DFT results

anatase titania
functional: PBEsol, quasi-harmonic to first order
PBEsol linear thermal expansion coefficient along the c axis at 300 K: 3.9 ppm/K
experimental value: linear thermal expansion coefficient = 6.64 10⁻⁶/K (anatase, along c, 298 K)